Crystal & Symmetry & Theory & Remark & Volume [Å³/atom] \\
\hline
tetragonal Hg2STe & P-4m2 & PBEsol & doubtful & 29.9 \\